Simulation summary

GaCrO3 (R3c) was studied in HSE06, where its HSE06 band gap reduction on ferromagnetic spin alignment equals 0.23 eV and its HSE06 band gap in the ferromagnetic state equals 4.42 eV.
Within a learned potential, which relaxed it where DFT didn't, NaCuBF<sub>6</sub> (Cm, no. 8) is found to have a volume after relaxation with a machine-learning potential only of 11.01 Å³/atom, a formation energy (MLIP relaxation, no DFT) of -2.666 eV/atom and a MLIP E<sub>hull</sub> (MLIP-relaxed structure) of 90 meV/atom.
Within r2SCAN+rVV10, Sb<sub>2</sub>Te<sub>3</sub> (I-43d, no. 220) is found to have a volumetric mass density of 5.11 g/cm3, an E<sub>hull</sub> (compound itself excluded from the hull) of 169 meV/atom and an atomisation energy per atom of 2.58 eV/atom. As measured, Sb2Te3 (R-3m) has a density of 6.49 g/cm³ and a cohesive energy of 2.53 eV per atom (heats of formation).
PdCuSn (P4/nmm, no. 129) was studied in r2SCAN, where its atomic volume equals 17 Å³/atom.
Within r2SCAN+rVV10, V<sub>6</sub>NiGa (Pm-3, no. 200) is found to have a formation enthalpy of -0.2 eV/atom.
Within PBE, Li5Cu2C12 (P-3m1) is found to have a formation enthalpy of 0.0 eV/atom.
La<sub>2</sub>SbAs (R-3m, no. 166) was studied in r2SCAN, where its net magnetic moment μ equals 0.0 μB/atom.
Within PBE, GaCrS<sub>3</sub> (Pnma, no. 62) is found to have an atomic volume of 21 Å³/atom.